DFT results

## ZrS2 monolayer/Os(0001) interface
r2SCAN+rVV10 with HSE06 band edges results
remark: this method failed a lab check: a barrier's change between two contacts, against spectra
electron barrier height: 0.573 eV
hole barrier height: 1.413 eV